DFT results

interstitial oxygen close to the interface of amorphous Al2O3 with the (001) face of In2O3 in the bixbyite structure, 0.0 Å into the amorphous Al2O3 from interface 2, bonded to 2 Al + 1 O at charge +2, bonded to 4 In at charge -2
functional: r²SCAN
remark: one site in one model; its depth differs with its charge; the same calculation in HSE06 missed its lab check
disproportionation energy U_eff for 2 D^q → D^(q+1) + D^(q−1), q = 0: 1.60 eV

yttrium aluminum garnet (Y3Al5O12), point defect Ag_i
functional: DD-RSH-CAM
remark: a lower state may be missing; this method missed its lab check on levels
zero-phonon line for electron capture in charge state +2: 5.76 eV
Franck–Condon shift for electron capture at charge +2: 1.31 eV
mean phonon energy of the q → q − 1 electron-capture transition with q = +2: 71 meV
S (Huang–Rhys, lower bound) for e⁻ capture at q = +2: 18.5
classical CC-diagram barrier to nonradiative electron trapping by a defect of charge +2: 3.79 eV
vertical emission energy for radiative electron capture by the +2 state: 4.45 eV

ZrSi2 (space group Cmcm), Sb migration by the vacancy mechanism, on Si's site, paired with a vacancy of Si, axes c < a < b
functional: optB86b-vdW on r2SCAN geometries
remark: the same calculation in r2SCAN missed its lab check
activation energy of diffusion at a fixed vacancy concentration: 0.67 eV

4H-SiC(000-1), with one H on each top C atom, after adsorbing 2.0 H per nm², reaction 1/2 H2(g) → H(surface), 0.98 nm² cell
functional: (RPA+rSE)@PBEsol//r2SCAN+rVV10
remark: r2SCAN+rVV10 missed its lab check on metals; a rebuilt layer, which a real surface needn't reach; on the hexagonally stacked one of this polytype's two terraces
avg. reaction energy, zero to current coverage: 0.35 eV

Cl substituting for Si at the coincidence interface of C54 TiSi2(001) with N-terminated wurtzite AlN(000-1), one solute atom per 0.79 nm², matched at 4:9 surface cells, rotated by 0.1°, AlN strained by 2.5% and 1.9%, with a the shortest axis and c the longest
functional: GGA-PBEsol
remark: not checked against measurements; an idealized interface, with no sites tried inside the AlN
energy of the solute at its most stable segregation site minus that on a substitutional site in bulk TiSi2: -1.23 eV

Sb_5 on Ru(0001)-(2×2)-O (0.25 ML, hcp sites), lowest form found, unreacted with the surface
functional: r2SCAN+rVV10
remark: this method missed its lab check; rests on an intact structure that is metastable against reacting with the surface; the slab's magnetism may be an artefact
ΔE of fission into supported clusters of size 3 and 2: -0.84 eV

AlN, point defect Tc_Al, charge -1, spin 5/2, about C3v symmetry, nucleus: Al with 4 N at 1.84 to 1.90 Å, 3.15 Å from the atom with the most spin, mean of 3 alike
functional: DD-PBE0 on HSE06 geometries
remark: the isotropic part lacks core polarization
isotropic ²⁷Al HFCC: 3.85 MHz
b(²⁷Al) = (A∥ − A_iso)/2: 0.55 MHz

(-111)-oriented monoclinic HfO2 with a hydroxylated surface holding 2.3 terminal OH, 2.3 bridged OH and 2.3 H2O per square nanometre, surface O atom (bonded to H and Hf, and to Ga of the adsorbate; accepting an H bond from O; 0.3 Å below the adsorbate-free surface's top heavy atom) beside the adsorbed product of the step O-H* + GaMe3 → O-GaMe2* + CH4, coverage 0.76 per nm²
functional: r2SCAN+rVV10
remark: the product may have lower forms
bonded O–H distance: 0.96 angstrom
bonded O–Hf distance: 2.17 angstrom
O–Ga(ads) bond length: 1.99 angstrom
H-bond distance as acceptor, measured to the H on the donor O: 2.18 angstrom

reaction CH3OH* → CH3* + OH* on Rh(111) precovered with 1.9 (Cp) per nm², 1.57 nm² cell
functional: optB88-vdW//rev-vdW-DF2
remark: not checked against measurements
ΔE_rxn (species adsorbed separately): -0.20 eV

C-doped Σ3 (111)[1-10] coherent twin grain boundary of fcc Ir, interstitial, 5.21 solute atoms per nm²
functional: PBEsol + spin-orbit coupling + Landauer transport
remark: the same calculation in r2SCAN missed its lab check on pure metals' clean boundaries; the solute hardly binds there; the solute's site lies off the boundary plane; may not be converged
increase in resistance-area product over the clean boundary: 0.187 fΩ m²
resistance-area product: 0.325 fΩ m²
mean electron reflection probability: 37.1 %
area-normalised Landauer conductance, G/A: 1.141 ×10¹⁵ S/m²

a 2-atom Ni cluster on bare wurtzite ZnO(10-10), lowest form found, unreacted with the surface
functional: HSE06+D3(BJ)//r2SCAN+rVV10
remark: the same calculation in r2SCAN+rVV10 missed its lab check
energy released per atom on forming the adsorbed cluster from free gas-phase atoms (positive if exothermic): 2.60 eV

bare α-Al2O3(1-102), etch step PF3(g) → F (on 1 Al) + PF2 (on 2 Al and 1 O) (PF3 breaking its P-F bond), 1.22 nm² cell
functional: r2SCAN+rVV10
remark: the saddle covers only a later part of the step; so low a frequency is only rough
lower bound for the imaginary wavenumber at the transition state: 48 cm⁻¹

(10-10) face of α-quartz SiO2 carrying 7.6 vicinal silanol groups per nm², etch step (*O)SiF3 + HCl(g) → *OH + SiClF3(g) (HCl breaking the last Si-O back bond; once the site has reacted with 2 HF), 1.31 nm² cell
functional: HSE06-D3(BJ)//r2SCAN+rVV10 with a ωB97M-V cluster correction
remark: r2SCAN+rVV10 missed its lab check on barriers; a higher saddle may lie on the way
activation barrier relative to the adsorbed reactants: 1.42 eV
relative TS energy (separated reactants = 0): 1.03 eV
reverse activation energy relative to the adsorbed products: 1.01 eV

BN (space group F-43m, No. 216), H_i-V_B pair, charge +1, spin 3/2, about C3v symmetry, nucleus: N with 3 B at 1.53 Å, with the most spin, mean of 3 alike
functional: r2SCAN on HSE06 geometries
remark: a state with opposed spins is lower; not HSE06's ground state; in a test radical the isotropic part was over 25% off the all-electron value
a_iso(¹⁴N): 17.3 MHz
nitrogen-14 anisotropic hyperfine parameter (A∥ − a)/2: 11.2 MHz

OsAl (space group Pm-3m), free-standing 0.83 nm diameter [100] nanowire, 12 atoms per repeat, as Al6Os6, 300 K, current along the wire
functional: PBEsol + non-self-consistent spin-orbit coupling on rescaled r2SCAN geometries
remark: not checked against measurements; functionals differ widely on its moments; its moments gain little, and may vanish with more k-points
ballistic quantum conductance at ΔEF = -0.2 eV: 7.78 G₀
ballistic quantum conductance at ΔEF = -0.1 eV: 8.45 G₀
ballistic quantum conductance at ΔEF = +0.1 eV: 7.84 G₀
ballistic quantum conductance at ΔEF = +0.2 eV: 6.26 G₀

H_O in a-InScO (In:Sc = 5:1), Fermi level at the conduction band minimum, against ½O2 and ½H2
functional: r²SCAN
remark: a learned potential made the glass; not checked against measurements; some of its traps are shallow in r2SCAN, and may ionise in a larger cell; at some sites another trap is over 1 eV lower
root-mean-square deviation of the formation energy from its site average, charge -1: 0.62 eV

amorphous In2O3, reaction In-O + HCl → In-Cl + H-O of one molecule with one In-O bond, at one 2.24 Å bond picked as typical, with the attacked In bonded to 6 O, and the leaving O to 4 In at angles of 90°, 110° and 167° to the bond, in the product
functional: r2SCAN+rVV10
remark: a learned potential made the glass; other bonds change too; the molecule falls apart with no barrier
net Bader charge of the indium atom under attack: 1.87 e
Bader charge q(O) of the leaving atom: -1.30 e
Bader charge of the chlorine from the molecule: -0.65 e
net Bader charge on the transferring H: 0.59 e

VSi2 (space group P6_222, No. 180), suspended (10-11)-oriented film, 0.41 nm in thickness,, 9 atomic layers, both faces Si-terminated and cut 0.60 Å above the next Si layer, 300 K, current along [11-2-3]
functional: PBEsol on rescaled r2SCAN geometries
remark: not checked against measurements; very sensitive to the Fermi level
ballistic Landauer conductance per unit width at μ − EF = -0.2 eV: 2.17 G₀/nm
ballistic Landauer conductance per unit width at μ − EF = -0.1 eV: 1.64 G₀/nm
ballistic Landauer conductance per unit width at μ − EF = +0.1 eV: 1.26 G₀/nm
ballistic Landauer conductance per unit width at μ − EF = +0.2 eV: 1.58 G₀/nm

amorphous indium gallium zinc oxide with an atomic ratio of In:Ga:Zn = 3:2:1, O atom (bonded to 3 In at 2.04 to 2.10 Å), defect-free, quenched sample 5
functional: r2SCAN with semicore states
remark: such values missed their lab check; a learned potential made the glass
C_Q(¹⁷O): 5.27 MHz

SiH4 adsorbed on Si-terminated MnP-type RhSi(011) (axes b < a < c) precovered with 4.4 CH2CHCH2 per nm², 1.58 nm² cell
functional: RPBE//rev-vdW-DF2
remark: the same calculation in rev-vdW-DF2 missed its lab check on clean surfaces; it binds differently on the clean surface
coverage-induced change in adsorption energy from the clean surface (positive if weaker): -0.07 eV

initially bare Si0.5Ge0.5(100)-p(2×2) with buckled dimers after adsorption of 1.6 O per nm², 1.23 nm² cell
functional: r2SCAN+rVV10
remark: a rebuilt layer, which a real surface needn't reach; from a provisional projection; one random arrangement of the alloy
average ICOHP of intact back bonds to Ge and Si before modification, for surface Si that bonds to 2 added O: -5.23 eV
average ICOHP per intact back bond to Ge or Si on the modified surface, for surface Si coordinated by 2 added O: -5.39 eV

Al (space group Fm-3m, No. 225), random substitution of aluminum by platinum, 2.9 per 100 lattice sites
functional: LDA on PBEsol geometries
DOS at EF: 0.41 states/(eV atom)

α-Bi2Te3, point defect O_Te, on the 6c site with 3 Bi + 2 Te neighbours at a mean 3.36 Å, in the growth that favours it most, with chemical potentials relative to the elements of -1.87 eV for O and 0 eV for Te
functional: r2SCAN+rVV10 with HSE06 band edges
remark: not checked against measurements
formation energy (charge +2, Fermi level at VBM): 1.72 eV
formation energy (charge 0, Fermi level at VBM): 1.33 eV
defect formation energy at mid-gap: 1.33 eV

dimerized Si(100)-(2×1) with one terminal Si-F bond per dimer atom, etch step (*Si)SnF3 → *SiF + SnF2(g) (SnF2 leaving; once the site has reacted with 2 F2; Sn in place of the reacting Si atom), 1.18 nm² cell
functional: rev-vdW-DF2//r2SCAN+rVV10
remark: r2SCAN+rVV10 missed its lab check on desorption; may include the relief of strain in an etched pit
energy of reaction to form the isolated products: -0.13 eV
desorption energy E_des of the volatile product: 0.89 eV